Computed values

mitrofanovite Pt3Te4; rev-vdW-DF2; formation energy: -0.36 eV per atom
Sr3SnTe4 in I4/mmm; r2SCAN; density: 5.07 g/cm³; energy above competing phases: 24 meV/atom; cohesive energy: 3.79 eV/atom